## orthorhombic BaP10 in Cmc2_1, Pb_P (site 6 of 8), 1/60 substitution
AK13 results
calculated largest gap near EF: 1.284 eV
calculated E_gap (HOMO-LUMO): 0.000 eV

## tetragonal ordered In0.5Ga0.5P0.5As0.5 in P-4m2
evGW@r2SCAN results
calculated largest gap near EF: 1.205 eV
calculated E_gap (HOMO-LUMO): 1.205 eV